Computed values

| compound | symmetry | case | method | remark | result |
|---|---|---|---|---|---|
| cubic SnCoMnZr | F4̄3m | - | DFT (r2SCAN) | doubtful: the cells may be in different spin or electronic states, so their differences needn't come from the stated change | ΔEf -0.09 eV/atom |
| Pt3PdCoNiGe6 | Pm | - | DFT-LDA | - | density of electronic states g(E) within roughly 0.4 eV on either side of the Fermi level 0.244 states/eV per atom |
| rhombohedral WZrSe₄ | R3m | (2,2) superlattice | rVV10 | - | bulk modulus K 44 GPa |
| BaSb2 | P21/m | - | PET-OMat-S (machine-learned potential) | - | volume per atom 36.4 Å³ per atom |